Computed values

crystal & system & method & remark & result \\
\hline
bare TiN(100) & reaction Ru(EtCp)2 → C14H17Ru* + H* (by C-H scission, on the surface's metal atoms; Ru(EtCp)2 = bis(ethylcyclopentadienyl)ruthenium) at a full inhibitor layer of octylphosphonic acid (bound by OctPO3H2 → PC8H18O3* + ½ H2; 5.0 per nm²), less one molecule per cell,, 1.78 nm² cell, gas at 10 Pa & transition-state theory on rev-vdW-DF2//r2SCAN+rVV10 & not checked against measurements; a lower path may exist; from a constrained structure, not a true saddle; its electronic state is in doubt; with estimated vibrations & Ea(from adsorbed state, 250 °C) in the Arrhenius rate law 3.56 eV; log10 of the rate constant from the adsorbed state in s⁻¹ at 250 °C -20.8 \\
amorphous Si3N4 with 4.3 NH2 and 4.3 NH per nm² & reaction N-H* + HfCl4 → N-HfCl3* + HCl at a full inhibitor layer of pinacolborane (bound by HBpin + H* → BC6H12O2* + H2; 1.7 per nm²), less one molecule per cell,, 1.16 nm² cell, gas at 10 Pa & transition-state theory on rev-vdW-DF2//r2SCAN+rVV10 & not checked against measurements; its edge-sharing tetrahedra may be unusually reactive; one patch of a glass that a learned potential made; the slab has a lower form; with estimated vibrations & Ea(from adsorbed state, 250 °C) in the Arrhenius rate law 0.81 eV; log10 of the rate constant from the adsorbed state in s⁻¹ at 250 °C 5.3; lg(k_rev/s⁻¹), T = 250 °C 11.0; −kB d ln k_des/d(1/T) of the gaseous product at 250 °C 0.49 eV; log10 of the desorption rate constant of the gaseous product in s⁻¹ at 250 °C 11.1; log10 of the reaction probability at 250 °C 0.0 \\
amorphous HfO2 with 6.7 OH per 100 Å² of surface & reaction O-H* + Hf(NMe2)4 → O-Hf(NMe2)3* + HNMe2 (Hf(NMe2)4 = tetrakis(dimethylamido)hafnium) at a full inhibitor layer of HCOOH (bound by HCOOH + OH* → CHO2* + H2O; 6.7 per nm²), less one molecule per cell,, 1.19 nm² surface unit cell, gas-phase pressure of 10 Pa & transition-state theory on rev-vdW-DF2//r2SCAN+rVV10 & not checked against measurements; a lower path may exist; an unconfirmed saddle; one patch of a glass that a learned potential made; other bonds change too; the inhibitors move aside, over an unknown barrier; with estimated vibrations & Ea(from adsorbed state, 250 °C) in the Arrhenius rate law 0.25 eV; log10 of the rate constant from the adsorbed state in s⁻¹ at 250 °C 10.7; lg(k_rev/s⁻¹), T = 250 °C 12.3; log10 of the reaction probability at 250 °C -4.2 \\
α-cristobalite SiO2(101) with 4.9 OCH3 per nm² & reaction OMe* + HfCl4 → Cl* + HfCl3(OMe), 1.63 nm² cell, gas at 10 Pa & transition-state theory on HSE06-D3(BJ)//r2SCAN+rVV10 & r2SCAN+rVV10 missed its lab check on sticking probabilities & Ea(from adsorbed state, 250 °C) in the Arrhenius rate law 1.40 eV; log10 of the rate constant from the adsorbed state in s⁻¹ at 250 °C -2.1; lg(k_rev/s⁻¹), T = 250 °C 8.4; log10 of the reaction probability at 250 °C -10.1 \\
bare (110) face of tungsten & reaction WF6 → WF5* + F*, 1.13 nm² surface unit cell, gas-phase pressure of 10 Pa & transition-state theory on optB88-vdW//r2SCAN+rVV10 & r2SCAN+rVV10 missed its lab check on sticking probabilities; a lower, reacted state exists & Ea(from adsorbed state, 250 °C) in the Arrhenius rate law 0.09 eV; log10 of the rate constant from the adsorbed state in s⁻¹ at 250 °C 11.4; lg(k_rev/s⁻¹), T = 250 °C -1.6; log10 of the reaction probability at 250 °C 0.0 \\
hydroxylated rutile SnO2(110) carrying 4.7 terminal OH per nm² and 4.7 bridging OH per nm² & reaction Mo(CO)6 → Mo(CO)5* + CO, 1.29 nm² surface unit cell, gas-phase pressure of 10 Pa & transition-state theory on optB88-vdW//r2SCAN+rVV10 & r2SCAN+rVV10 missed its lab check on sticking probabilities; sensitive to the slab's thickness & Ea(from adsorbed state, 250 °C) in the Arrhenius rate law 1.14 eV; log10 of the rate constant from the adsorbed state in s⁻¹ at 250 °C 2.1; lg(k_rev/s⁻¹), T = 250 °C 9.6; log10 of the reaction probability at 250 °C -10.7 \\
bare Cu(111) & reaction HfCp(OMe)3 → Hf(C5H5)(OMe)2* + OMe* (HfCp(OMe)3 = (cyclopentadienyl)trimethoxohafnium) at a full inhibitor layer of acetic acid (bound by AcOH → C2H3O2* + ½ H2; 6.7 per nm²), 1.48 nm² cell, gas at 10 Pa & transition-state theory on r2SCAN+rVV10 & not checked against measurements; an unconfirmed saddle; the inhibitors move aside, over an unknown barrier; with estimated vibrations & Ea(from adsorbed state, 250 °C) in the Arrhenius rate law 1.86 eV; log₁₀ of the Arrhenius prefactor for the surface reaction starting from the adsorbed state, in s⁻¹, at 250 °C 10.5; log10 of the rate constant from the adsorbed state in s⁻¹ at 250 °C -7.4; lg(k_rev/s⁻¹), T = 250 °C -2.0; log10 of the reaction probability at 250 °C -22.0 \\
bare (0001) face of ruthenium & reaction Co(CO)3(NO) → Co(CO)2(NO)* + CO* at a full inhibitor layer of (dimethylamino)trimethylsilane (bound by SiMe3(NMe2) → SiC5H14N* + ½ H2; 1.9 per nm²), 1.57 nm² surface unit cell, gas-phase pressure of 10 Pa & transition-state theory on optB88-vdW//r2SCAN+rVV10 & not checked against measurements; from a constrained structure, not a true saddle; the inhibitors move aside, over an unknown barrier; the top may be a constrained point on the way into the layer; with estimated vibrations & Ea(from adsorbed state, 250 °C) in the Arrhenius rate law 0.38 eV; log10 of the rate constant from the adsorbed state in s⁻¹ at 250 °C 7.0; lg(k_rev/s⁻¹), T = 250 °C -16.7; log10 of the reaction probability at 250 °C -6.1 \\
Si(110), with one H on each top Si atom & reaction Ru(tmm)(CO)3 → Ru(tmm)(CO)2* + CO (Ru(tmm)(CO)3 = tricarbonyl(trimethylenemethane)ruthenium), 1.25 nm² cell, gas at 10 Pa & transition-state theory on rev-vdW-DF2//r2SCAN+rVV10 & this method missed its lab check on sticking probabilities & Ea(from adsorbed state, 250 °C) in the Arrhenius rate law 1.75 eV; log10 of the rate constant from the adsorbed state in s⁻¹ at 250 °C -3.7; lg(k_rev/s⁻¹), T = 250 °C 3.7; log10 of the reaction probability at 250 °C -18.2 \\
amorphous Al2O3 with 7.2 OH per 100 Å² of surface & reaction O-H* + MoCl5 → O-MoCl4* + HCl at a full inhibitor layer of phenylphosphonic acid (bound by PhPO3H2 + OH* → PC6H6O3* + H2O; 3.6 per nm²), less one molecule per cell,, 1.11 nm² surface unit cell, gas-phase pressure of 10 Pa & transition-state theory on r2SCAN+rVV10 & not checked against measurements; one patch of a glass that a learned potential made; the slab has a lower form; with estimated vibrations & Ea(from adsorbed state, 400 °C) in the Arrhenius rate law 1.28 eV; log₁₀ of the Arrhenius prefactor for the surface reaction starting from the adsorbed state, in s⁻¹, at 400 °C 13.2; log10 of the rate constant from the adsorbed state in s⁻¹ at 400 °C 3.6; lg(k_rev/s⁻¹), T = 400 °C 12.6; log10 of the reaction probability at 400 °C -7.2 \\
bare (0001) face of cobalt & reaction [C2H5O]* + HfCl4 → Cl* + [C2H5O]HfCl3 at a full inhibitor layer of ethanol (bound by EtOH → C2H5O* + ½ H2; 5.4 per nm²), less one molecule per cell,, 1.47 nm² surface unit cell, gas-phase pressure of 10 Pa & transition-state theory on optB88-vdW//r2SCAN+rVV10 & not checked against measurements; from a constrained structure, not a true saddle; the reference layer relaxed to a lower form; the top may be a constrained point on the way into the layer; with estimated vibrations & Ea(from adsorbed state, 250 °C) in the Arrhenius rate law 0.37 eV; log10 of the rate constant from the adsorbed state in s⁻¹ at 250 °C 8.9; log10 of the reaction probability at 250 °C -4.3 \\
hydroxylated hexagonal La2O3(0001), with 10.0 OH per nm² & reaction [C4H9S]* + MoO2Cl2 → Cl* + [C4H9S]MoO2Cl at a full inhibitor layer of butanethiol (bound by BuSH + OH* → C4H9S* + H2O; 5.8 per nm²), less one molecule per cell,, 1.20 nm² cell, gas at 10 Pa & transition-state theory on optB88-vdW//r2SCAN+rVV10 & not checked against measurements; from a constrained structure, not a true saddle; other bonds change too; the products lie above the transition state; the slab has a lower form; the surface has many forms, and lower ones may exist; with estimated vibrations & Ea(from adsorbed state, 400 °C) in the Arrhenius rate law 0.15 eV; log10 of the rate constant from the adsorbed state in s⁻¹ at 400 °C 10.1; log10 of the reaction probability at 400 °C -2.1 \\
amorphous WO3 with 4.1 OH per nm² (a model of tungsten's native oxide), carrying the product of O-H* + Ru(dmbd)(CO)3 → O-Ru(CO)3(dmbd·H)* & reaction Ru(CO)3(dmbd·H)* + H2 → RuH(CO)3* + dmbd·H2, 1.46 nm² surface unit cell, gas-phase pressure of 10 Pa & transition-state theory on r2SCAN+rVV10 & not checked against measurements; a higher saddle may lie on the way; one patch of a glass that a learned potential made & Ea(from adsorbed state, 250 °C) in the Arrhenius rate law 1.12 eV; log₁₀ of the Arrhenius prefactor for the surface reaction starting from the adsorbed state, in s⁻¹, at 250 °C 12.1; log10 of the rate constant from the adsorbed state in s⁻¹ at 250 °C 1.3; lg(k_rev/s⁻¹), T = 250 °C 6.7; log10 of the reaction probability at 250 °C -11.7 \\
hydroxylated (0001) surface of wurtzite ZnO with 5.6 bridging OH groups per nm² & reaction O-H* + Ru(EtCp)2 → O-Ru(EtCp)* + EtCpH (Ru(EtCp)2 = bis(ethylcyclopentadienyl)ruthenium), 1.08 nm² surface unit cell, gas-phase pressure of 10 Pa & transition-state theory on optB88-vdW//r2SCAN+rVV10 & r2SCAN+rVV10 missed its lab check on sticking probabilities; a higher saddle may lie on the way; the polar slab has an unscreened field & Ea(from adsorbed state, 250 °C) in the Arrhenius rate law 1.64 eV; log10 of the rate constant from the adsorbed state in s⁻¹ at 250 °C -3.4; lg(k_rev/s⁻¹), T = 250 °C 8.8; log10 of the reaction probability at 250 °C -10.9 \\
amorphous InGaZnO4 with 6.9 OH per nm² & reaction Ru(dmbd)(CO)3 → Ru(dmbd)(CO)2* + CO (Ru(dmbd)(CO)3 = tricarbonyl(2,3-dimethylbutadiene)ruthenium), 1.16 nm² cell, gas at 10 Pa & transition-state theory on rev-vdW-DF2//r2SCAN+rVV10 & this method missed its lab check on sticking probabilities; one patch of a glass that a learned potential made; the slab has a lower form & Ea(from adsorbed state, 250 °C) in the Arrhenius rate law 1.42 eV; log10 of the rate constant from the adsorbed state in s⁻¹ at 250 °C -1.0; lg(k_rev/s⁻¹), T = 250 °C 8.1; log10 of the reaction probability at 250 °C -13.1 \\
bare W-terminated WC(0001) & reaction Ru(dmbd)(CO)3 → C9H9O3Ru* + H* (by C-H scission; Ru(dmbd)(CO)3 = tricarbonyl(2,3-dimethylbutadiene)ruthenium), 0.88 nm² surface unit cell, gas-phase pressure of 10 Pa & transition-state theory on r2SCAN+rVV10 & this method missed its lab check on sticking probabilities; a lower path may exist; crowded by its periodic images; with estimated vibrations & Ea(from adsorbed state, 250 °C) in the Arrhenius rate law 0.70 eV; log₁₀ of the Arrhenius prefactor for the surface reaction starting from the adsorbed state, in s⁻¹, at 250 °C 13.3; log10 of the rate constant from the adsorbed state in s⁻¹ at 250 °C 6.5; lg(k_rev/s⁻¹), T = 250 °C -2.9; log10 of the reaction probability at 250 °C 0.0 \\